At the LDA level, Hf2SnGeO8 (space group Pm) shows a density of 8.668 g/cm3, a mean NN distance of 1.944 Å, a lattice parameter along the a axis of 5.836 Å, a unit cell dimension b of 3.452 Å, a c-axis lattice parameter of 6.985 Å and a cell angle beta (conventional cell) of 113.0 degrees.
According to PW91, the (001) surface plane of arsenopyrite FeAsS (d_slab = 5.2 Å) (remark: doubtful) has an electron affinity χ of 4.6 eV.